Simulation summary

Ti$_{2}$CuSn (P4/mmm) by r2SCAN+SOC -> density of states within about 0.2 eV of the Fermi level 0.940 states/eV per atom
Hf$_{3}$TaN$_{4}$ (P4/mmm) by mBEEF -> density of states within about 0.2 eV of the Fermi level 0.281 states/eV per atom
PtGe$_{2}$ (platinum digermanide) (Pnnm) by GGA-PBEsol -> density of states within about 0.2 eV of the Fermi level 0.367 states/eV per atom, Drude plasma energy (mean over directions) 4.334 eV, resistivity times mean free path, ρλ (mean over directions) 17.02 10⁻¹⁶ Ω m²
TiPd$_{5}$P (P4/mmm) by TPSS -> density of states within about 0.2 eV of the Fermi level 0.590 states/eV per atom
Ti$_{5}$Te (C2/m), lattice parameters set to Zr$_{5}$Te values by SOGGA (remark: doubtful: it relaxed to a cell whose proportions differ from the given one's by over 8%) -> density of states within about 0.2 eV of the Fermi level 1.614 states/eV per atom
MoSi2C3 (P3m1) by LDA -> density of states within about 0.2 eV of the Fermi level 0.239 states/eV per atom
Mn$_{2}$Fe$_{2}$PdPt (P2/m), lattice parameters set to Mn$_{2}$Fe$_{2}$PdNi values by optPBE-vdW -> density of states within about 0.2 eV of the Fermi level 1.097 states/eV per atom, spin polarisation near the Fermi level -2.34 %, largest spin moment on one atom 3.138 μB
TiRhAl$_{6}$ (P4/mmm) by LDA -> density of states within about 0.2 eV of the Fermi level 0.281 states/eV per atom
YPt (Pm$\bar{3}$m) by r²SCAN -> density of states within about 0.2 eV of the Fermi level 0.491 states/eV per atom, mean Fermi velocity 8.910 10⁵ m/s, Drude plasma energy (mean over directions) 7.083 eV, resistivity times mean free path, ρλ (mean over directions) 8.873 10⁻¹⁶ Ω m²
Ta2Ru (I4/mmm) by HSE -> density of states within about 0.2 eV of the Fermi level 0.520 states/eV per atom, mean Fermi velocity 5.212 10⁵ m/s
IrAg$_{7}$ (Fm$\bar{3}$m) by GGA-PBEsol -> density of states within about 0.2 eV of the Fermi level 0.415 states/eV per atom, shear modulus (Hill average) 39.06 GPa, Young's modulus (Hill average) 107.4 GPa, elastic constant C11 169.7 GPa, elastic constant C12 130.2 GPa, elastic constant C44 61.49 GPa
HfMnAu$_{4}$ (C2/m) by HISS -> density of states within about 0.2 eV of the Fermi level 0.252 states/eV per atom, spin polarisation near the Fermi level 15.75 %, largest spin moment on one atom 4.618 μB
Cu$_{4}$As (I4/m), ε_[110] = +1.2%, uniaxial by r2SCAN+D3(BJ) -> density of states within about 0.2 eV of the Fermi level 0.283 states/eV per atom, energy relative to the unstrained cell 0.576 meV/atom, uniaxial stress, positive in tension 1.166 GPa
ordered CdSn$_{0.5}$Si$_{0.5}$As$_{2}$ (I$\bar{4}$2m), uniaxial strain ∥ [100]: +3.6%, transverse dimensions constant by r²SCAN -> density of states within about 0.2 eV of the Fermi level 0.069 states/eV per atom, energy relative to the unstrained cell 8.410 meV/atom, uniaxial stress, positive in tension 2.806 GPa
MoSi2-type Au$_{2}$Al, uniaxial strain ∥ [110]: +1.6%, transverse dimensions constant by OFR2 -> density of states within about 0.2 eV of the Fermi level 0.243 states/eV per atom, mean Fermi velocity 11.57 10⁵ m/s, energy relative to the unstrained cell 2.333 meV/atom, uniaxial stress, positive in tension 2.783 GPa
Ti$_{6}$BAs$_{2}$ (P$\bar{6}$2m) by r²SCAN -> density of states within about 0.2 eV of the Fermi level 0.371 states/eV per atom
VTi$_{3}$C$_{2}$Si$_{2}$ (Pmm2) by r²SCAN -> density of states within about 0.2 eV of the Fermi level 0.527 states/eV per atom
V$_{2}$Ru$_{3}$Zn (P4/mmm) by rev-vdW-DF2 -> density of states within about 0.2 eV of the Fermi level 0.672 states/eV per atom
Ta2GeB (P63/mmc) by SCAN -> density of states within about 0.2 eV of the Fermi level 0.437 states/eV per atom
BiTe (bismuth monotelluride) (Fm$\bar{3}$m), lattice parameters set to InTe values by TM -> density of states within about 0.2 eV of the Fermi level 0.678 states/eV per atom, mean Fermi velocity 13.27 10⁵ m/s
Ca$_{2}$AgSn (P4/mmm) by HSE -> density of states within about 0.2 eV of the Fermi level 0.367 states/eV per atom
CuAgZn2 (Fm-3m), on the lattice of PdAgZn2 by N12 -> density of states within about 0.2 eV of the Fermi level 0.248 states/eV per atom, mean Fermi velocity 13.98 10⁵ m/s
Hf2Zr2O (P-3m1) by mBEEF -> density of states within about 0.2 eV of the Fermi level 0.703 states/eV per atom
TiFeCoGa (F$\bar{4}$3m), lattice parameters set to TiFeCoAl values by TPSS -> density of states within about 0.2 eV of the Fermi level 0.166 states/eV per atom, mean Fermi velocity 2.102 10⁵ m/s, largest spin moment on one atom 0.000 μB